Calculated properties

defect complex of an oxygen vacancy and an added chlorine atom near the a-La2O3/a-SiO2 heterointerface, 1.8 Å into the amorphous La2O3 from interface 1
functional: r²SCAN
remark: one site in one model; shallow levels aren't counted; includes a wider rearrangement of the stack
q(EF = E_VBM), a-La2O3: 1 e
most stable charge state when EF lies at the CBM of a-La2O3: 0.00 e